{"formula": "ordered Hg0.75Zn0.25S0.5Te0.5", "sg": "Pmm2, orthorhombic", "case": "+1.2% biaxial strain in the (001) plane", "xc": "GGA-PBEsol", "calculated band gap [eV]": 0.00}
{"formula": "Pd2Mg3", "sg": "P-3m1", "xc": "LAK", "calculated band gap [eV]": 0.00}
{"formula": "NbO8ScSi2", "sg": "I-4, tetragonal", "xc": "DSH+SOC", "calculated band gap [eV]": 5.42}
{"formula": "Sn2Mn2S3Te", "sg": "Pm", "xc": "DFT-LDA", "calculated band gap [eV]": 0.00}
{"formula": "CaCl6GeNa2", "sg": "R3, rhombohedral", "xc": "DD-PBE0", "calculated band gap [eV]": 6.28}
{"formula": "Au2CoRu", "sg": "I-4m2, tetragonal", "case": "on the lattice of RuRhAu2", "xc": "HSE", "calculated band gap [eV]": 0.00}
{"formula": "FeOPdTe", "sg": "P4/nmm, tetragonal", "xc": "mBEEF", "remark": "doubtful: it relaxed to a cell whose proportions differ from the given one's by over 8%", "calculated band gap [eV]": 0.00}
{"formula": "CoH6La", "sg": "R-3m, rhombohedral", "xc": "r²SCAN0", "calculated band gap [eV]": 4.21}
{"formula": "AlBiSe3", "sg": "R3m, rhombohedral", "xc": "HSE06+D3", "calculated band gap [eV]": 1.26}
{"formula": "cesium potassium antimonide", "sg": "Fm-3m, cubic", "case": "-2% biaxial strain in the (001) plane", "xc": "AM05", "calculated band gap [eV]": 0.98, "measured": "CsK2Sb (cubic, AlCu2Mn type, Fm-3m): band gap 1.0 eV (p-type)"}
{"formula": "ordered Mg0.75Cd0.25O", "sg": "Pmmm, orthorhombic", "case": "on the lattice of Mg3ZnO4", "xc": "GGA-PBEsol", "calculated band gap [eV]": 2.20}
{"formula": "beta-hafnium molybdate", "case": "+2% biaxial strain in the (001) plane, other dimensions held", "xc": "HSE", "calculated band gap [eV]": 4.27}
{"formula": "AgCaCuSi2", "sg": "I-4m2, tetragonal", "xc": "r²SCAN+SOC", "calculated band gap [eV]": 0.00}
{"formula": "La3Zn2", "sg": "I4/mmm, tetragonal", "xc": "HISS", "calculated band gap [eV]": 0.00}
{"formula": "GaKSe4Zn2", "sg": "I-4, tetragonal", "xc": "GW (G0W0@r²SCAN)", "calculated band gap [eV]": 1.78}
{"formula": "PdAu2Cu9", "sg": "P-3m1", "xc": "optPBE-vdW", "calculated band gap [eV]": 0.00}